First-principles data

AM05 predicts that Cu3SeS [R3] (remark: doubtful: it includes the strain energy of another functional's geometry) has an energy of mixing ΔE$_{mix}$ (reference states: Cu$_3$S$_2$ and Cu$_3$Se$_2$, both in space group R32) of 4.276 meV atom⁻¹.